Simulation summary

Task: estimate the PBEsol on r2SCAN geometries result for Mg on Si's site in MoSi2 [I4/mmm] (rich limits set by the pure elements or spontaneous vacancies, ignoring other compounds) (remark: not checked against measurements; may not be converged with the cell's size).
Answer: solution energy of Mg under Mo-rich conditions, relative to bulk Mg 0.62 eV and solution energy of Mg under Si-rich conditions, relative to bulk Mg 1.52 eV

Task: estimate the r²SCAN result for a Ga atom (with a share of the trapped electrons; neighbours O at 1.95, 1.97, 1.99 and 2.04 Å; nearest metal Ga at 2.44 Å; 2.59 Å from the defect) at interstitial H (charge -1; as a hydroxyl; nearest metals Ga at 2.4 Å, Ga at 2.6 Å, Ga at 3.0 Å, Ga at 3.4 Å and Ga at 3.4 Å) in amorphous Ga2O3 (a-Ga2O3) (remark: not checked against measurements; a learned potential made the glass; metals trap two of the electrons; includes a lasting rearrangement of the glass; without the cell's charged background, about 0.2 eV higher per unit of positive charge; with the core hole its sign may differ).
Answer: initial-state Ga 1s core-level binding energy shift relative to the Ga average in the defect-free film 0.04 eV and ΔE_B(Ga 1s, initial state) with respect to the same site in the defect-free cell -0.33 eV

Q: What does HSE06 at r2SCAN's lattice give for the Zr–S complex (Zr_Si–S_O) in low quartz (silicon dioxide) (charge +3, C1 symmetry, local vibrational mode: the only one, mainly a stretch of O-S, in a phonon gap) (remark: its lab check passed, but had no case like this; may lie within the host's longitudinal optical band)?
A: The ω_harm is 943 cm-1.

Q: What does HSE06 give for the Pt–In complex (Pt_Si–In_Si) in c-elemental silicon (charge-state-specific ground-state geometry)?
A: The donor level (+/0) above E_v is 0.42 eV, the pressure coefficient of ε(+1/0) − E_V is 0 meV/GPa and the rate of change with pressure of E_C − E_T for the (+1/0) level is -18 meV/GPa.

Q: What does r2SCAN ΔSCF on r2SCAN+rVV10 geometries give for a Si atom (bonded to C and 3 Cl) of intact adsorbed SiMeCl3 on bare Mo(110) (coverage 0.89 per nm²) (remark: its lab check passed, but had no case like this; at best metastable, as a reacted form is lower)?
A: The Si 2p3/2 core-level binding energy relative to E_F (calibrated against one experimental peak) is 103.04 eV.

Task: estimate the PBEsol on HSE06 geometries result for Os incorporated on the Ti sublattice in rutile titania (charge 0, spin 1, about D2h symmetry, nucleus: Ti with 6 O at 1.92 to 1.97 Å, 3.59 Å from the atom with the most spin, mean of 4 alike) (remark: hardly checked against measurements for such a metal).
Answer: ⁴⁷Ti Fermi contact term a_iso 0.47 MHz and dipolar hyperfine constant T for ⁴⁷Ti (A∥ = a_iso + 2T) 0.12 MHz

Q: What does LAK on r2SCAN geometries give for selenium-doped AlP (F-43m) with a dopant concentration of 7.6×10²⁰ atoms/cm³ (3.12% of the phosphorus replaced) (periodic neutral impurities, r2SCAN lattice of the undoped host, spin-orbit coupling neglected) (remark: not checked against measurements)?
A: The Fermi level relative to the conduction band minimum of the undoped host at the same electron concentration with a jellium background is 0.324 eV.

Q: What does r2SCAN molecular dynamics give for one impact of a neutral 25 eV Ar atom on fluorinated monoclinic HfO2(-111) with 18.3 F per nm², after 4.6 exchanges per nm² of O for 2 F (normal incidence, impact line 0.85 Å from a F atom 2.1 Å below the top and 1.61 Å from a Hf atom 2.9 Å below the top, slab at 0 K) (remark: not checked against measurements; the total energy wasn't well conserved; one trajectory, not a mean)?
A: The reflected Ar kinetic energy is 1.97 eV and the retained energy fraction of reflected Ar is 7.9 %.

Q: What does TASK on r2SCAN geometries give for boron-doped InAs (F-43m) with a dopant concentration of 2.8×10²⁰ atoms/cm³ (1.56% of the indium replaced) (regular array of uncharged dopant atoms, r2SCAN+rVV10-optimized cell of the undoped host, spin-orbit effects omitted) (remark: not checked against measurements)?
A: The zone-folding-corrected conduction-band group velocity relative to the undoped band's, at the Fermi level that one electron per dopant would give is 0.99, the Bloch character of the unfolded conduction band at the filling level for one electron per dopant atom is 92 %, the contribution of boron orbitals to the conduction band at the hypothetical Fermi surface for one electron per dopant is 2.5 % and the percentage contribution of the replaced atom to the undoped conduction band, at the level it would fill to if each dopant gave one electron is 0.9 %.

Task: estimate the r²SCAN result for cleavage fracture on (110) planes in AuCu [P4/mmm] (CuAu-type (L1_0), complementary Cu and Au terminations, layers 1.42 Å apart before cleavage).
Answer: broken-bond density 58.8 per nm² and longitudinal modulus along the plane normal 172 GPa

Q: What does RPBE on rescaled rev-vdW-DF2 geometries give for atomic P on the N-terminated ε-TaN(10-11) surface (1.2 P atoms per nm², energetically preferred site) (remark: the same calculation in rev-vdW-DF2 missed its lab check on pure metals)?
A: The adsorption energy of P relative to gas-phase PH3 − 3/2 H2 (negative = exothermic) is -1.66 eV.

Q: What does HSE06 give for the O–Hf complex (O_N–Hf_Al) in wurtzite aluminium nitride (charge +1, spin 1/2, about C1 symmetry, nucleus: N with 4 Al at 1.88 to 1.90 Å, 3.61 Å from the atom with the most spin) (remark: the sign means little, as η is near 1)?
A: The C_Q(¹⁴N) is -0.22 MHz and the nuclear quadrupole coupling asymmetry η is 0.90.

Q: What does PBEsol ΔSCF on r2SCAN+rVV10 geometries give for a Cl atom (bonded to Hf, and to 3 Ta of the surface; one of 2 alike) of intact adsorbed HfCl4 on bare Ta(110) slab (θ = 0.81 nm⁻²) (remark: not checked against measurements; partly dissociated, with a bond stretched by over 18%)?
A: The Cl 2p3/2 binding energy shift relative to Cl bonded to Hf in gas-phase HfCl4 (work function of the adsorbate-free surface added) is -1.31 eV.

Task: estimate the rev-vdW-DF2 result for the reaction Mo(N(CH3)2)4* → Mo(CH3NCH2)(N(CH3)2)3* + H* on Si-terminated Mo5Si3(110) (remark: this method puts whole depositions too far uphill).
Answer: surface reaction energy ΔE, each adsorbate in its own cell -0.48 eV

Q: What does DD-RSH-CAM give for Ca incorporated on the Mg sublattice in ZnMgO2 [Pmc2_1] (chemically ordered alloy) (remark: the host's gap may be too wide)?
A: The donor level (+/0) above E_v is 1.23 eV and the donor level (+/0) below E_c is 4.50 eV.

Task: estimate the r²SCAN result for an O atom (bonded to 1 Ga and 3 Zn; 3.86 Å from the defect) at interstitial H (charge +1; as a hydroxyl; nearest metals Zn at 2.5 Å, Ga at 2.5 Å, Zn at 2.6 Å, Zn at 2.9 Å and Zn at 3.1 Å) in amorphous Ga-Zn oxide (Ga:Zn = 1:2) (remark: such values missed their lab check; a learned potential made the glass).
Answer: C_Q(¹⁷O) -2.76 MHz and asymmetry parameter of the nuclear quadrupole interaction 0.30

Task: estimate the RPBE ΔSCF on r2SCAN+rVV10 geometries result for an N atom (in C6H14NSi; bonded to 2 C and Si) of reacted SiH3(NiPr2) (split into C6H14NSi (on Pd) and 3 × H (on Pd)) on bare Pd(111) slab (θ = 0.95 nm⁻²) (remark: its lab check passed, but had no case like this; other products may be lower).
Answer: N 1s core-level binding energy relative to E_F (calibrated against one experimental peak) 398.00 eV

Task: estimate the r²SCAN result for a Zn atom (bonded to 4 O; 3.87 Å from the defect) at an O vacancy holding one H (charge +1; as H on metal; the missing O was bonded to 4 Zn; nearest metals Zn at 1.9 Å, Zn at 2.0 Å, Zn at 2.0 Å, Zn at 2.4 Å and Zn at 3.1 Å) in amorphous Ga-Zn oxide (Ga:Zn = 1:5) (remark: such values missed their lab check; a learned potential made the glass).
Answer: ⁶⁷Zn quadrupole coupling constant (C_Q) -13.8 MHz and asymmetry parameter of the nuclear quadrupole interaction 0.72

Task: estimate the ωB97M-V/SMD//B3LYP-D4 with 12 explicit outer waters result for [AsO2(C2O4)]³⁻ dissolved in water (trigonal pyramidal, singlet, ligand bound by 1 carboxyl O; ligand, in any protonation state: oxalate).
Answer: Σq_IAO(outer H2O) -0.94 e

Q: What does PBEsol on HSE06 geometries give for the vacancy–La complex (V_O–La_Zr) in zircon (ZrSiO4) (charge +2, spin 1/2, about C1 symmetry, nucleus: La with 7 O at 2.28 to 2.44 Å, part of the defect, 4.85 Å from the atom with the most spin) (remark: the defect's images may have set the spin's place; the isotropic part lacks core polarization)?
A: The ¹³⁹La Fermi contact hyperfine coupling is 8.34 MHz and the anisotropic HF constant b of ¹³⁹La (defined by A∥ = a + 2b) is 14.7 MHz.

Task: estimate the HSE06 on r2SCAN geometries result for a Ga atom (bonded to 4 O; 3.45 Å from the defect) at an O vacancy (charge 0; the missing O was bonded to 3 In and 1 Ga; nearest metals Ga at 1.6 Å, In at 2.0 Å, In at 2.3 Å, In at 2.7 Å and Ga at 3.4 Å) in amorphous In-Ga mixed oxide with a molar In-to-Ga ratio of 3:1 (remark: such values missed their lab check; a learned potential made the glass; it may ionize in a larger cell).
Answer: nuclear quadrupole coupling constant C_Q of ⁷¹Ga 12.4 MHz

Task: estimate the r2SCAN with HSE06 band edges result for Be incorporated on the La sublattice in rhombohedral lanthanum aluminum oxide [R-3c] (using elemental reference phases for the atomic chemical potentials) (remark: not checked against measurements).
Answer: ΔH_f (E_F = E_VBM + E_g/2) 5.44 eV and defect charge state q (E_F at midgap) -1 e

Task: estimate the ωB97M-V/SMD//B3LYP-D4 result for the aqueous cleavage of the Si-Si bond of SiH2F-SiH3 (a cluster model of silicon) by OH⁻ with N(CH3)4⁺ (3 further explicit waters, etchant at 1 mol/L, its parts already together, associative path) (remark: this method missed its lab check; the change with temperature is unreliable; rough, as its top isn't a saddle).
Answer: free energy of activation ΔG_act (80 °C, max. rise from reactants or any prior minimum) 35.4 kJ mol⁻¹ and lg(k/s⁻¹) per bond from Eyring theory at 80 °C and c(preassociated etchant) = 1 mol/L 7.6

Task: estimate the rev-vdW-DF2 result for AlCl4* → AlCl3* + Cl*, Al/Cu-terminated η2-CuAl(001), axes b < c < a.
Answer: breaking Al-Cl bond distance at the TS 3.00 Å, ν_imag of the transition state (magnitude, slab frozen) 41 cm-1, Bader charge on the adsorbate in the transition state (net) -1.24 e and change in forward activation energy on including zero-point energy -0.01 eV